Computed values

Formula, Space group, System, Functional, Remark, Result, lab value
Y3Ru3Zn8, "C2/m, #12", "substitutional Mn on the Ru site (MnRu) (8-fold site), site fraction 1/6", PET-OMat-S (machine-learned potential), -, substitution energy -0.2 eV, -
PdCoO2 delafossite, -, -, PBEsol, -, lattice constant a 2.815 Å; lattice constant c 17.69 Å; density 8.099 g/cm³; mean distance to the nearest neighbour 1.912 Å; shortest distance between two atoms 1.884 Å, "a = 2.83, c = 17.743 Å (delafossite)"
K2AgAuS2(010) surface, "C2/m, #12", thickness t = 6.3 Å, HSE06, -, ionization potential 5.3 eV, -
Sr2MgPt2Sn3, "Cm, #8", -, PBEsol, -, volume 24 Å³ per atom, -
Co10CuNi, "Cm, #8", -, EAM (force field), -, shear modulus (Hill average) 66.84 GPa; Young's modulus (Hill average) 178.5 GPa; highest zone-centre vibration of the computed cell 316.5 cm⁻¹; Poisson's ratio (Hill average) 0.336; longitudinal speed of sound in a polycrystal 5.535 km/s; transverse speed of sound in a polycrystal 2.753 km/s, -
AlZn7S5Te3, "P1, #1", short dopant–dopant distance, PBEsol, doubtful: the reference from which the result counts may be unsound, interaction energy of the pair (negative for attraction) -0.473 eV, -
tetragonal silver tantalate(101) surface, -, thickness t = 4.8 Å, PBEsol, "doubtful: the cells may differ in a second way, such as a distortion that only some of them made, so their differences needn't come from the stated change", electron affinity 4.2 eV, -
Mg3ScNi4(110) surface, "P4/mmm, #123", thickness t = 4.4 Å, r2SCAN, -, density of states within about 0.2 eV of the Fermi level 0.727 states/eV per atom, -